Computed values

* Cu3Mg (space group P-3m1), at 2 GPa: DFT-LDA a-axis lattice constant 2.642 Å, c 8.144 Å, ρ_calc 7.248 g/cm3, ⟨dNN⟩ 2.502 Å, Mg-site bond length averaged over the 12 nearest neighbours 2.637 Å